DFT results

VK3O3Se (P21/m) by r²SCAN -> enthalpy of formation -2.1 eV per atom
C14H12N4O5 (P-1) by r2SCAN with spin–orbit coupling -> valence-band spin splitting 0.00 meV, VB spin-splitting coefficient α 0.00 eV Å, conduction-band spin splitting 0.00 meV, spin-splitting coefficient αCB 0.00 eV Å
Al2Au2Pd (Cmc21) by r²SCAN -> Pd 4d projected DOS at the Fermi level (states/eV per Pd atom) 0.21, Au 5d projected DOS at the Fermi level (states/eV per Au atom) 0.076, Al 3p projected DOS at the Fermi level (states/eV per Al atom) 0.34
Rh3ZnGa2 (P4/mmm) by r²SCAN -> 450 nm reflectance 49 %, 550 nm reflectance 49 %, 633 nm reflectance 49 %, 650 nm reflectance 49 %
Al8Ga3 (C2/m) by r²SCAN -> Ga 4s electron count per atom (filled states) 1.1, occupied Ga 4s band centre relative to EF -5.75 eV, Ga 4p electron count per atom (filled states) 2.1, occupied Ga 4p band centre relative to EF -4.48 eV, Al 3p electron count per atom (filled states) 2.0, occupied Al 3p band centre relative to EF -4.68 eV
Ti2CoPt2CuZn2 (P-4m2) by r²SCAN -> total magnetic moment per atom 0.0 μB per atom
NpMn2Li3Se6 (C2/m) by HSE06 -> computed bandgap 0.0 eV
RbNaLi6Si2O8 (C2/m) by r2SCAN shifted to the HSE06 gap -> refractive index extrapolated to infinite wavelength 1.59, high-frequency dielectric constant 2.54, real refractive index (589 nm) 1.61, birefringence in the long-wavelength limit 0.012, birefringence at 589 nm 0.014, constringence 67
Rh4ScSr2As3 (P-4m2) by r²SCAN -> magnitude of the Sc quadrupole coupling constant 11.6 MHz, Sc NQR frequency ν_NQR (highest line) 2.49 MHz
PbZn5Nd2 (Cmcm) by r²SCAN -> g(EF) 0.39 per eV per atom
Zn3V (P4/mmm) by r²SCAN -> d ln μ/d ln V of the magnetic moment μ 3.12, incompressibility K 102 GPa
α-Cs2CdI4 (P21/m) by r2SCAN+rVV10 shifted to the HSE06 gap -> photon energy at which the direct absorption coefficient reaches 1 μm⁻¹ 3.83 eV, computed excess of the optical onset over the energy gap 0.06 eV, photon energy at which the direct absorption coefficient reaches 10 μm⁻¹ 4.45 eV, α at 589 nm (direct transitions only) 0.00 per μm, ideal solar cell efficiency η (thickness L = 0.5 μm, direct absorption) 0.2 %